Computed values

Formula; Symmetry; Case; Functional; Result
B1 C1 Co2 Rh2 Y4; I4/mmm, #139; -1.5% uniaxial deformation along [001]; PBEsol; cell volume per atom 17.1 A^3/atom
Sr3MgZr4O12; P-42m; -; PBEsol; cell volume per atom 13.3 A^3/atom
Ca1 Cd1 H1 P1; P6_3mc, #186; (0001)-plane biaxial strain: -1%; r2SCAN; CBM effective mass 0.46 m_0
Ge1 Nb4 Pd4 Si3; Pm, #6; -1.2% uniaxial deformation along [010]; PBEsol; "electronic DOS in a window of about ±0.4 eV centered on the Fermi energy 0.569 states/eV per atom; strain-induced change in total energy 0.842 meV/atom; uniaxial stress (tension positive) -1.593 GPa"